DFT results

compound	space group	functional	formation energy [eV per atom]
Al2SrSe4	#70	r²SCAN	-1.48
AlInMgTe4	#82	r2SCAN+rVV10	-0.65
half-Heusler SnNiTi	-	r²SCAN	-0.58
half-Heusler ZnLiP	-	r2SCAN+rVV10	-0.64
InNaTe2	#140	HSE	-0.71
GaCo3Mn2	#65	r²SCAN	-0.17
HgBa2TeO6	#148	r²SCAN	-1.93
HfSe3	#11	r²SCAN	-1.16
AlNi6Si	#123	r²SCAN	-0.43
SnNiMgO4	#74	r²SCAN	-1.98
Fe2Mn3Ge3	#193	r²SCAN	-0.14
IrSc2NiO6	#14	r2SCAN+U	-2.43